DFT results

Task: estimate the r²SCAN+rVV10 result for C16H14N2O3 (P-1).
Answer: energy above hull 178 meV/atom, cohesive energy 5.18 eV/atom and density 1.35 g/cm³